InAl4P5 (I-4m2) was studied in MACE-MPA-0 (machine-learned potential), where its lowest optical phonon at the zone centre (negative if imaginary) equals 72.10 cm⁻¹.
Within r2SCAN, TiTa₄Mo (C2/m, monoclinic) is found to have a lowest optical phonon at the zone centre (negative if imaginary) of 103.1 cm⁻¹.
Nb₂FePtSn₂ (I-42d, tetragonal) (biaxially strained by +3% in the (100) plane) was studied in PBEsol, where its lowest optical phonon at the zone centre (negative if imaginary) equals 86.82 cm⁻¹.
SrAg₅ (P6/mmm, hexagonal) (biaxially strained by -1.5% in the (11-20) plane) was studied in CHGNet 0.3.0 (machine-learned potential), where its lowest optical phonon at the zone centre (negative if imaginary) equals 13.96 cm⁻¹.
Li2TeIBr5 (Cm) was studied in PET-OMat-S+D3(BJ) (machine-learned potential), where its lowest optical phonon at the zone centre (negative if imaginary) equals 60.79 cm⁻¹.
Ga₂B₂AsBi₃ (C2, monoclinic) was studied in SevenNet-0 (machine-learned potential) (remark: doubtful: it relaxed to a cell whose proportions differ from the given one's by over 8%), where its lowest optical phonon at the zone centre (negative if imaginary) equals 33.17 cm⁻¹.
Cu2NiSiO4 (P2/m) was studied in PET-OMat-S (machine-learned potential), where its lowest optical phonon at the zone centre (negative if imaginary) equals 83.04 cm⁻¹.
Pb₂TeI₂ (R-3m, rhombohedral) was studied in LDA, where its lowest optical phonon at the zone centre (negative if imaginary) equals 42.24 cm⁻¹.
ordered Cd₀.₅Zn₀.₅O (R3m, rhombohedral) was studied in PBEsol, where its lowest optical phonon at the zone centre (negative if imaginary) equals 29.23 cm⁻¹ and its lattice thermal conductivity across the c axis at 300 K equals 7.940 W/(m K).
Ge2SSe3 (Cm) (-3.6% biaxial strain in the (001) plane, other dimensions held) was studied in HSE06+D3(BJ), where its lowest optical phonon at the zone centre (negative if imaginary) equals 75.34 cm⁻¹.
Ta₆O (C2/m, monoclinic) was studied in r2SCAN, where its lowest optical phonon at the zone centre (negative if imaginary) equals 98.70 cm⁻¹.
LaZnGa (P6₃/mmc, hexagonal) was studied in HSE06, where its lowest optical phonon at the zone centre (negative if imaginary) equals -123.0 cm⁻¹.
Within r2SCAN, NaY2AgSe4 (P2/m) is found to have a lowest optical phonon at the zone centre (negative if imaginary) of 27.14 cm⁻¹.
Within PBEsol, Rb₃TeF (Pm-3m, cubic) is found to have a lowest optical phonon at the zone centre (negative if imaginary) of 47.80 cm⁻¹.
Within SevenNet-l3i5 (machine-learned potential), ScAgCuSn (F-43m) is found to have a lowest optical phonon at the zone centre (negative if imaginary) of 103.0 cm⁻¹.
BaLuO₆Br (P312, trigonal) (fixed BaLuO₆I cell) was studied in PBEsol, where its lowest optical phonon at the zone centre (negative if imaginary) equals 71.93 cm⁻¹.